Simulation summary

Compound; Case; Theory; Remark; Shortest Ga–As bond length [angstrom]; Longest Ga–As bond length [angstrom]; Ga–N bond length to the adsorbate [angstrom]
bare GaAs(110) surface; "surface Ga atom (bonded to 3 As, and to N of the adsorbate; 0.1 Å below the adsorbate-free surface's top heavy atom) beside the adsorbed product of the step NH3 → NH2* + H* (NH3 dissociates at a bond to H), at a coverage of 0.74/nm²"; r²SCAN+rVV10; the product may have lower forms; 2.43; 2.56; 1.85